DFT results

Crystal	Symmetry	Case	Functional	Remark	Result
ditantalum carbide (Ta₂C)	P3̄m1	Sn impurity, chemical potentials bounded by the elemental phases or spontaneous vacancy formation, competing compounds not considered	PBEsol on r2SCAN geometries	the same calculation in r2SCAN missed its lab check	equilibrium E_a for Ta-vacancy-assisted diffusion from the ground-state site, Ta-rich 8.75 eV; C-rich equilibrium activation enthalpy of diffusion via V_Ta, with its most stable site as the zero of energy 7.75 eV
tantalum(III) nitride (TaN)	P6̄2m	Hf impurity, chemical potentials bounded by the elemental phases or spontaneous vacancy formation, competing compounds not considered	PBEsol on r2SCAN geometries	the same calculation in r2SCAN missed its lab check; may not be converged with the cell's size; this route is in doubt	equilibrium E_a for Ta-vacancy-assisted diffusion from the ground-state site, Ta-rich 6.81 eV; N-rich equilibrium activation enthalpy of diffusion via V_Ta, with its most stable site as the zero of energy 4.13 eV